{"formula": "EtSH adsorbed on hydroxylated wurtzite ZnO(10-10), with 3.0 terminal OH, 3.0 bridging OH and 3.0 H2O per nm²", "case": "non-dissociative adsorption, θ = 0.75 nm⁻²", "xc": "ωB97M-V//r2SCAN+rVV10", "remark": "not checked against measurements; at best metastable, as a reacted form is lower in r2SCAN+rVV10", "ΔE_ads (negative means binding) [eV]": -0.50}
{"formula": "HfCp(NMe2)3 adsorbed on hydroxylated hexagonal La2O3(0001), with 10.0 OH per nm²", "case": "non-dissociative adsorption, θ = 0.83 nm⁻²", "xc": "rev-vdW-DF2//r2SCAN+rVV10", "remark": "not checked against measurements; one of several forms of this termination; the surface is metastable, as it has a lower form", "ΔE_ads (negative means binding) [eV]": -0.98}
{"formula": "SiH4 on C(111):H (diamond, one H per topmost C)", "case": "non-dissociative adsorption, θ = 1.14 nm⁻²", "xc": "RPA+rSE@PBEsol//r2SCAN+rVV10", "remark": "not checked against measurements", "ΔE_ads (negative means binding) [eV]": -0.15}
{"formula": "Cl adatom on OH/H-terminated AlN(10-10) (one OH per top Al, one H per top N)", "case": "1.08/nm² coverage", "xc": "RPBE-D3//r2SCAN+rVV10", "remark": "not checked against measurements; the surface is metastable, as it has a lower form", "ΔE_ads (negative means binding) [eV]": -0.78, "adsorption energy E_ads, with ½ E(Cl2) as the adsorbate reference [eV]": 0.52}
{"formula": "H2S on hydroxylated monoclinic ZrO2(001) with 7.5 bridging OH per nm²", "case": "non-dissociative adsorption, θ = 0.93 nm⁻²", "xc": "HSE06-D3//r2SCAN+rVV10", "remark": "not checked against measurements", "ΔE_ads (negative means binding) [eV]": -0.61}
{"formula": "CH2CHCHCO adsorbed on the Rh(211) surface", "xc": "r2SCAN+rVV10//rev-vdW-DF2", "remark": "the same calculation in rev-vdW-DF2 missed its lab check; the slab's lower magnetic state isn't used", "binding energy to the surface (negative if bound) [eV]": -3.66, "energy of formation from CH4(g), H2O(g) and H2(g) [eV]": 3.52}
{"formula": "AlH2(Me-amd)/Ru(0001)", "case": "Me-amd: N,N'-dimethylacetamidinate", "xc": "rev-vdW-DF2", "remark": "this method missed its lab check; some starts fell apart, so it may be short-lived", "binding energy to the surface (negative if bound) [eV]": -3.61, "formation energy taking Al(s), CH4(g), NH3(g) and H2(g) as the reference states [eV]": 0.50}
{"formula": "Cl/MoSi2(112) (tetragonal, Si termination, O precoverage 14.5 nm⁻²)", "case": "surface cell area 1.24 nm²", "xc": "r2SCAN+rVV10//rev-vdW-DF2", "remark": "the same calculation in rev-vdW-DF2 missed its lab check on clean surfaces; the surface itself rearranges; the layer rearranges into a higher form than its reference, and a lower one may exist; the layer has a lower arrangement that the search missed; may include a further rebuilding of the surface", "binding energy to the surface (negative if bound) [eV]": -3.58, "E_ads − E_ads(clean surface), positive if weaker [eV]": 0.30}
{"formula": "Ru(acac)3 adsorbed on β-Si3N4(0001) with 6.0 NH2 and 6.0 NH per nm²", "case": "non-dissociative adsorption, θ = 0.67 nm⁻²", "xc": "RPBE-D3//r2SCAN+rVV10", "remark": "not checked against measurements", "ΔE_ads (negative means binding) [eV]": -1.01}
{"formula": "H2Se on unpassivated, bare Mo(110)", "case": "non-dissociative adsorption, θ = 0.89 nm⁻²", "xc": "RPBE", "remark": "the same calculation in r2SCAN+rVV10 missed its lab check; at best metastable, as a reacted form is lower in r2SCAN+rVV10", "ΔE_ads (negative means binding) [eV]": -0.51}
{"formula": "NH3 on unpassivated, bare Cu(100)", "case": "non-dissociative adsorption, θ = 0.99 nm⁻²", "xc": "r2SCAN+rVV10", "remark": "this method missed its lab check", "ΔE_ads (negative means binding) [eV]": -0.89}
{"formula": "atomic H adsorbed on Ge(100)-(2×1), with one H on each dimer atom", "case": "0.78/nm² coverage", "xc": "rev-vdW-DF2//r2SCAN+rVV10", "remark": "not checked against measurements; at best metastable, as a reacted form is lower in r2SCAN+rVV10; a bond of the surface opens", "ΔE_ads (negative means binding) [eV]": -1.43, "adsorption energy E_ads, with ½ E(H2) as the adsorbate reference [eV]": 1.00}
{"formula": "trifluoroacetylacetone (enol) adsorbed on amorphous HfO2 with 6.7 OH per nm²", "case": "non-dissociative adsorption, θ = 0.84 nm⁻²", "xc": "HSE06-D3//r2SCAN+rVV10", "remark": "not checked against measurements; one small patch, and a learned potential made the glass; at best metastable, as a reacted form is lower in r2SCAN+rVV10", "ΔE_ads (negative means binding) [eV]": -1.32}
{"formula": "SiF2 adsorbed on Si(100)-(2×1), with one OH and one H on each dimer, and every OH on the same side of the row", "case": "coverage 0.85 per nm², intact", "xc": "HSE06-D3//r2SCAN+rVV10", "remark": "not checked against measurements; at best metastable, as a reacted form is lower in r2SCAN+rVV10", "ΔE_ads (negative means binding) [eV]": -1.02}
{"formula": "atomic Br adsorbed on bare anatase TiO2(101)", "case": "0.86/nm² coverage", "xc": "r2SCAN+rVV10", "remark": "not checked against measurements", "ΔE_ads (negative means binding) [eV]": -0.57, "adsorption energy E_ads, with ½ E(Br2) as the adsorbate reference [eV]": 0.60}
{"formula": "AlMe3 adsorbed on α-cristobalite SiO2(101) with 2.4 OSiMe3 and 2.4 OH per nm²", "case": "coverage 0.61 per nm², intact", "xc": "RPBE-D3//r2SCAN+rVV10", "remark": "not checked against measurements; distant slab atoms move, so it may depend on the cell's size; one of several forms of this termination; counts from the monomer, though the vapour can be largely dimers", "ΔE_ads (negative means binding) [eV]": -0.66}